Calculated properties

r2SCAN+rVV10 run on α-PbO2-type stannic oxide(111) slab in Pbcn finished: surface energy = 1.73 J/m²
r2SCAN run on Ti3Ge in P42/n finished: V/N = 16.9 Å3/atom
r2SCAN run on Ta3Ga2N(110) slab in P4132 finished: work function Φ = 4.24 eV
TASK run on Be2PN3 in Cc finished: calculated band-gap energy = 4.84 eV
r2SCAN run on LaNiGa3 in I4mm finished: E_form = -0.67 eV/atom
r2SCAN run on Pa2GeO6 in Cm finished: elastic shear modulus = 58 GPa, elastic modulus (E) = 153 GPa
r2SCAN+rVV10 run on ScAsO3 in R-3 finished: bulk modulus B = 46 GPa
HSEsol run on Mg8AlTe6Se3 in P1 finished: V/N = 30.2 Å3/atom